Computed values

tungsten silicide WSi2 (I4/mmm, tetragonal), tungsten-site beryllium | r²SCAN | partial charge on beryllium from Bader analysis: 1.54 e | magnetic moment on the Be atom: 0 μ_B | relaxation volume: -0.4 Å³ | nearest Be–Si separation: 2.46 Å | nearest Be–W separation: 2.89 Å
titanium nitride TiN (Fm-3m, cubic), beryllium diffusion by exchange with a vacancy, on the Ti sublattice, in a pair with one Ti vacancy | r²SCAN | net Bader charge of the Be atom in the transition state: 1.72 e | local magnetic moment on Be in the transition state: 0 μ_B | relaxation volume at the saddle point: -0.4 Å³ | d_min(Be-N) at the TS: 1.71 Å
TaC (Fm-3m), Be migration by the vacancy mechanism, on C's site, paired with a vacancy of C | r²SCAN | net Bader charge of the Be atom in the transition state: 0.97 e | local magnetic moment on Be in the transition state: 0 μ_B | relaxation volume at the saddle point: 5.2 Å³ | d_min(Be-C) at the TS: 2.06 Å | d_min(Be-Ta) at the TS: 2.13 Å
NiAl intermetallic (Pm-3m, cubic), nickel-site beryllium | r²SCAN | partial charge on beryllium from Bader analysis: 0.15 e | magnetic moment on the Be atom: 0 μ_B | relaxation volume: -0.2 Å³ | nearest Be–Al separation: 2.50 Å | nearest Be–Ni separation: 2.84 Å
niobium carbide NbC (Fm-3m, cubic), Be_i migration | r²SCAN | QTAIM charge of Be in the ground-state configuration: 1.57 e | μ(Be) in the lowest-energy state: 0 μ_B | ground-state relaxation volume: 7.8 Å³ | d_min(Be-C) in the lowest-energy configuration: 1.83 Å | d_min(Be-Nb) in the lowest-energy configuration: 2.22 Å
W (Pm-3n), Be migration by the interstitial mechanism | r²SCAN | net Bader charge of the Be atom in the transition state: 1.31 e | local magnetic moment on Be in the transition state: 0 μ_B | relaxation volume at the saddle point: 10.2 Å³ | d_min(Be-W) at the TS: 2.00 Å
additional Be atom in F-doped silica glass (SiOF) with 7% F, q = +2, average of the lowest-energy sites of the cells | r²SCAN (remark: the glass is a bond-switching model) | Bader partial charge of beryllium: 1.78 e | total magnetisation: 0.0 μ_B